At the PBEsol+U level, monoclinic FeCl$_2$ (iron dichloride) (C2/m, monoclinic) shows a maximum phonon frequency ω$_{max}$ at Γ (with NAC) of 291 cm-1. According to PBEsol+U, trigonal Cl$_6$LiMnV (P312, trigonal) has a maximum phonon frequency ω$_{max}$ at Γ (with NAC) of 360 cm-1.